Compound, Functional, Remark, Result
lone Y atom on a substrate-free pristine 1H-MoSe2 single layer, HSE06+rVV10 on r²SCAN+rVV10 geometries, not checked against measurements; assumes that the spin changes freely, barrier to pass through the sheet from where it lands 1.16 eV
one In atom on free-standing monolayer 1H-MoS2 with one Mo vacancy, HSE06+rVV10 on r²SCAN+rVV10 geometries, not checked against measurements; a trap on the path costs more to leave; leaving the opening costs more; this method shows no barrier at that structure, barrier to pass through the sheet from where it lands -0.01 eV
single Li atom on unsupported pristine monolayer hexagonal BN at 2% equibiaxial tensile strain, RPBE on r²SCAN+rVV10 geometries, not checked against measurements, barrier to pass through the sheet from where it lands 6.22 eV
Au on free-standing 1L h-BN with a V_B under +2% biaxial strain (tensile), rev-vdW-DF2 on r²SCAN+rVV10 geometries, not checked against measurements; assumes that the spin changes freely; leaving the opening costs more, barrier to pass through the sheet from where it lands 0.65 eV
"Rh/1H-MoS2 free-standing monolayer with one S2 double vacancy, both S atoms of a column removed (one Rh atom)", RPBE on r²SCAN+rVV10 geometries, not checked against measurements, barrier to pass through the sheet from where it lands 3.09 eV
Cu adatom on free-standing 1L 1H-MoTe2 with one top-face Te atom exchanged for O, rev-vdW-DF2 on r²SCAN+rVV10 geometries, not checked against measurements, barrier to pass through the sheet from where it lands (from above) 0.82 eV; barrier to pass through the sheet from where it lands (from below) 0.73 eV
"single Ti atom on Se-deficient freestanding monolayer 1H-MoSe2, one Se atom removed from the top surface", rev-vdW-DF2 on r²SCAN+rVV10 geometries, "not checked against measurements; from below, a trap on the path costs more to leave", barrier to pass through the sheet from where it lands (from above) 3.53 eV; barrier to pass through the sheet from where it lands (from below) 0.47 eV
"Ag adatom on freestanding pristine 1H-WSe2 monolayer, biaxially stretched by 6%", rev-vdW-DF2 on r²SCAN+rVV10 geometries, not checked against measurements, barrier to pass through the sheet from where it lands 1.77 eV
Cr adatom on free-standing 1L 1H-MoSe2 with one top-face Se atom exchanged for O, r²SCAN+rVV10, not checked against measurements; assumes that the spin changes freely, barrier to pass through the sheet from where it lands (from above) 2.15 eV; barrier to pass through the sheet from where it lands (from below) 1.87 eV
one W atom on unsupported perfect graphene, HSE06+rVV10 on r²SCAN+rVV10 geometries, not checked against measurements; assumes that the spin changes freely, barrier to pass through the sheet from where it lands 6.17 eV
lone Fe atom on a substrate-free pristine 1H-MoS2 single layer, r²SCAN+rVV10, not checked against measurements, barrier to pass through the sheet from where it lands 2.29 eV
one Fe atom on free-standing graphene with a four-atom hole (one C and its three neighbours), r²SCAN+rVV10, "not checked against measurements; the atom falls into the opening, which then holds it; a hop in from further out wasn't calculated; leaving the opening costs more", barrier to pass through the sheet from where it lands 0.00 eV
lone Y atom on a substrate-free pristine 1H-TaS2 single layer, RPBE on rev-vdW-DF2 geometries, not checked against measurements, barrier to pass through the sheet from where it lands 3.95 eV
lone copper atom on a free-standing one-layer 1T-TiS2 membrane with one missing S atom in the top face, rev-vdW-DF2 on r²SCAN+rVV10 geometries, not checked against measurements; assumes that the spin changes freely, barrier to pass through the sheet from where it lands (from above) 0.78 eV; barrier to pass through the sheet from where it lands (from below) 1.12 eV
lone titanium atom on a free-standing one-layer 1T-TiS2 membrane with one missing S atom in the top face, rev-vdW-DF2 on r²SCAN+rVV10 geometries, not checked against measurements; a trap on the path costs more to leave; assumes that the spin changes freely, barrier to pass through the sheet from where it lands (from above) 1.08 eV; barrier to pass through the sheet from where it lands (from below) 1.41 eV
Sb adatom on free-standing 1L 1H-TaS2 with one top-face S atom exchanged for O, RPBE on rev-vdW-DF2 geometries, not checked against measurements, barrier to pass through the sheet from where it lands (from above) 4.24 eV; barrier to pass through the sheet from where it lands (from below) 4.47 eV